Calculated properties

Ir4RhCu2 [#71] / PET-OMAD-S (machine-learned potential) / bulk modulus 288 GPa
BaSr2Ag6 [#191] / DFT-PBEsol / bulk modulus 42 GPa
Ti2TaRu6Al3 [#164] / PET-OMat-S (machine-learned potential) / bulk modulus 212 GPa
Sr2Cu2BiSb [C2/m] / DFT-PBEsol / bulk modulus 50 GPa
Hg6TeSSe4 [#8] / DFT-r2SCAN / bulk modulus 49 GPa
Ir4Bi3SbSe4 [#146] / PET-MAD-S 1.6 (machine-learned potential) / bulk modulus 122 GPa
BaSrW2O8 [#82] / PET-OMat-S (machine-learned potential) / bulk modulus 57 GPa
Hf2Zr6ON [#225] / DFT-r2SCAN / bulk modulus 138 GPa
In2AlGa2As4Sb [#8] / PET-OMat-S+D3(BJ) (machine-learned potential) / bulk modulus 58 GPa
Sr2ZnSeO6 [Fm-3m] / MACE-MPA-0 (machine-learned potential) / bulk modulus 129 GPa
CsRb2Au3Sb2 [R-3m] / DFT-PBEsol / bulk modulus 20 GPa
Mg6CuZn [#139] / DFT-PBEsol / bulk modulus 46 GPa